Simulation summary

monoclinic ordered Ge0.75Si0.25O2 [C2/m], neutral Ge vacancy (site 1 of 2), relative to the pure elements, supercell of 48 atoms by PBE+rVV10L (remark: doubtful: it includes the strain energy of another functional's geometry) -> formation enthalpy 10.9 eV
orthorhombic Fe3CoB2 [Fmm2], neutral B vacancy, in-plane biaxial strain of +1.6%, (010)-oriented ({110} in the tetragonal setting), supercell size 24 atoms, elemental reference states by MACE-MPA-0 (machine-learned potential) -> formation enthalpy 1.6 eV
In3AlSb4 [P3m1], neutral Sb-on-In antisite (site 3 of 3), 32-atom cell, from the pure elements by DFT-PBEsol (remark: doubtful) -> formation enthalpy 1.3 eV
ordered SnSe0.5S1.5, neutral Se vacancy in a sheet, relative to the pure elements, supercell of 36 atoms by DFT-PBE (remark: doubtful: the cell's symmetry or starting geometry may have kept it from a lower structure) -> formation enthalpy 1.8 eV
cubic Li3As [Fm-3m], neutral As vacancy, lithium-rich, 64 atoms/cell by PW91 (remark: doubtful: it includes the strain energy of another functional's geometry) -> formation enthalpy 1.2 eV
rhombohedral ZnTlGaO4 [R3m], neutral Ga antisite on the Tl site, relative to the pure elements, supercell of 28 atoms by SevenNet-l3i5 (machine-learned potential) -> formation enthalpy -2.4 eV
trigonal SnSSe [P3m1], neutral Se antisite on the Sn site (next to 6 Se), relative to the pure elements, supercell of 36 atoms by PET-OMAD-S+D3(BJ) (machine-learned potential) -> formation enthalpy 1.4 eV
rhombohedral ZnIn2S4 [R3m], neutral Zn vacancy, 28-atom cell, from the pure elements by PBE+D3(BJ) -> formation enthalpy 3.9 eV
monoclinic TiTaAl2 [C2/m], neutral Ti vacancy (next to 8 Al, 2 Ta and 2 Ti), relative to the pure elements, supercell of 36 atoms by AM05 (remark: doubtful: it includes the strain energy of another functional's geometry) -> formation enthalpy 2.5 eV
marcasite-type FeSe2 [Pnnm], neutral Fe interstitial, 24-atom cell, Fe-rich by DFT-PBE (remark: doubtful) -> formation enthalpy 1.8 eV
rhombohedral Hf2CN [R-3m], neutral N vacancy, relative to the pure elements, supercell of 28 atoms by DFT-PBEsol -> formation enthalpy 3.4 eV
cubic BaMoO3, neutral Mo vacancy, relative to the pure elements, supercell of 35 atoms by DFT (LDA) (remark: doubtful: it includes the strain energy of another functional's geometry) -> formation enthalpy 2.0 eV
rhombohedral Hf3NbC4 [R-3m], neutral Hf vacancy (site 2 of 2), relative to the pure elements, supercell of 32 atoms by PET-MAD-S 1.6 (machine-learned potential) -> formation enthalpy 9.0 eV
rhombohedral ordered Zr0.5Ti0.5N [R-3m], neutral interstitial H atom, relative to the pure elements, supercell of 32 atoms by PET-OMat-S (machine-learned potential) -> formation enthalpy 1.6 eV
tetragonal SrCu2S2 [I4/mmm], neutral interstitial H atom, relative to the pure elements, supercell of 45 atoms by PET-OMat-S (machine-learned potential) -> formation enthalpy 1.5 eV
trigonal In2GaTe3 [P-3m1], neutral Te antisite on the In site, relative to the pure elements, supercell of 24 atoms by DFT-PBEsol -> formation enthalpy 0.9 eV